DFT results

TMS-functionalized α-cristobalite SiO₂(101) with 2.4 O-TMS and 2.4 OH per nm², C atom (bonded to 3 H and Al) of intact adsorbed AlMeCl2, adsorbed at a surface density of 0.61 × 10¹⁴ per cm²
functional: r2SCAN+rVV10
remark: one of several forms of this termination
bond length C-H: 1.09 Å
bond length C-Al: 1.94 Å
height above the adsorbate-free surface's top heavy atom: -0.5 Å

amorphous HfO₂ bearing 6.7 OH groups per square nanometer, C atom (bonded to 3 H and Si) of intact adsorbed SiMeCl3, adsorbed at a surface density of 0.84 × 10¹⁴ per cm²
functional: r2SCAN+rVV10
remark: one small patch, and a learned potential made the glass; at best metastable, as a reacted form is lower; a bond of the surface opens
bond length C-H: 1.09 Å
bond length C-Si: 1.85 Å
height above the adsorbate-free surface's top heavy atom: 1.2 Å